Within PBE0-D3(BJ)//ωB97X-D3(BJ), ion-pair production in the gas phase (e + SeCl(NiPr2) → Se(NiPr2)⁺ + Cl⁻ + e) (remark: not checked against measurements) is found to have a thermodynamic threshold energy at 0 K of 6.37 eV.
Within PBE0-D3(BJ)//ωB97X-D3(BJ), the gas-phase dissociative ionization e⁻ + Mg(EtCp)(NH2) → Mg(EtCp)⁺ + NH2 + 2 e⁻ (remark: not checked against measurements) is found to have a thermodynamic threshold energy at 0 K of 9.84 eV.
the gas-phase dissociative electron attachment e⁻ + LaH(OEt)2 → LaH(OEt) + OEt⁻ was studied in r²SCAN-D4//ωB97X-D3(BJ) (remark: not checked against measurements), where its thermodynamic threshold energy at 0 K equals 3.02 eV.
Within PBE0-D3(BJ)//ωB97X-D3(BJ), the gas-phase dissociative electron attachment e⁻ + SeCl(NHtBu) → SeCl + NHtBu⁻ (remark: not checked against measurements) is found to have a thermodynamic threshold energy at 0 K of 1.91 eV.
Within B2GP-PLYP-D3(BJ)//ωB97X-D3(BJ), the gas-phase dissociative ionization e⁻ + Ti(NMe2)3(OSiH3) → Ti(NMe2)2(OSiH3)⁺ + NMe2 + 2 e⁻ (remark: not checked against measurements) is found to have a thermodynamic threshold energy at 0 K of 9.40 eV.
Within PBE0-D3(BJ)//ωB97X-D3(BJ), the gas-phase ion-pair formation e⁻ + ScEt3 → ScEt2⁺ (rearranged) + C2H5⁻ + e⁻ (remark: not checked against measurements) is found to have a thermodynamic threshold energy at 0 K of 8.42 eV.
Within ωB97M-V//ωB97X-D3(BJ), the gas-phase dissociative ionization e⁻ + Se(NH2)(OtBu) → Se(NH2) + OtBu⁺ (rearranged) + 2 e⁻ (remark: not checked against measurements) is found to have a thermodynamic threshold energy at 0 K of 8.08 eV.
the gas-phase dissociative electron attachment e⁻ + IrCp(N2) → Ir(N2)⁻ + Cp was studied in CCSD(T)//ωB97X-D3(BJ) (remark: not checked against measurements; a ground state's spin is unsure), where its thermodynamic threshold energy at 0 K equals 2.19 eV.